DFT-r2SCAN predicts that 3C-SiC:Pb (F-43m, [Pb] = 3.0×10²¹ cm⁻³, 6.25% of C sites) (neutral dopants in a periodic supercell, undoped r2SCAN lattice parameters, without SOC) (remark: not checked against measurements; the doped cell is a semimetal; the conduction band edge is ill-defined) has an energy of the lowest split conduction-band-edge level in the doped crystal relative to the undoped edge of -0.887 eV, an unfolded spectral weight of the lowest component of the split conduction band minimum of 29 %, a ΔE of the second-lowest split CBM level (doped minus undoped) of 0.280 eV and a spectral weight of the second-lowest level of the split conduction band edge of 62 %.